Calculated properties

compound  symmetry  method  result
orthorhombic Ti2BiKO6  Pma2, No. 28  MS2  volume 12.4 Å³ per atom
GaGeSe  P-3m1  r²SCAN+D4 with independent particles and HSE06's gap  spread of the onset of absorption between polarisations 1.06 eV; limiting solar efficiency of a film 500 nm thick 18.9 %; electronic permittivity by independent particles 9.29; absorption coefficient at 589 nm 2.99 per μm